DFT results

| Crystal | Space group | Functional | Result | experiment |
|---|---|---|---|---|
| Fr2ReBr6 | Fm-3m | r2SCAN+rVV10 | sizes of spin moments (with spin-orbit coupling, Re) 1.93 μB | - |
| KUVO6 | P21/c | r2SCAN shifted to the HSE06 gap | refractive index at 589 nm (at 30° from c) 1.97; refractive index at 589 nm (along b) 1.99; refractive index at 589 nm (at 18° from a) 2.02 | refractive index = 2.1 (at 589 nm, greatest principal value) |
| NiCaGeN | P4/nmm | DFT (r2SCAN) | resistivity times mean free path along worst axis 46.3 ×10⁻¹⁶ Ω m² | - |
| GaRh$_{2}$Nb$_{2}$Sb | I$\bar{4}$2d | DFT (r2SCAN) | shear modulus 71.5 GPa; Young's modulus 189 GPa; Poisson ratio 0.32; density 8.68 g/cm³; hydrostatic bulk modulus 175 GPa; universal anisotropy index 0.10 | - |